Calculated properties

| Formula | Space group | Theory | Result |
|---|---|---|---|
| CuAu₄Pd₃ | C2/m, monoclinic | PBEsol | θ_D from elastic constants 223.4 K |
| Sn₃Co₂Y₃ | C2/m, monoclinic | PBEsol | θ_D from elastic constants 271.5 K |
| LaInZnSe3 | P21/m | HSE06 | θ_D from elastic constants 174.8 K |
| TlMgCsTe₂ | C2/m, monoclinic | PBEsol | θ_D from elastic constants 113.1 K; harmonic average of the effective mass of holes over crystal directions 3.699 m_e |
| Co2NiAgAl4 | Cmmm | PBEsol | θ_D from elastic constants 479.6 K |
| Au₂Ca₃SrP₂ | Cm, monoclinic | HSE06 | θ_D from elastic constants 200.8 K |
| AlPd₃Cu₃La₂ | P1, triclinic | PET-OMat-S (machine-learned potential) | θ_D from elastic constants 214.9 K |
| ZnAg₂Sr | R3m, rhombohedral | LDA | θ_D from elastic constants 208.6 K |